How well do first-principles methods describe Na2H2P2O7·6H2O (C2/c)?

Density
- calculated, r2SCAN+rVV10: 1.98 g/cm³
- calculated, HSE06+D3: 1.95 g/cm³
- experiment: 1.85 g/cm³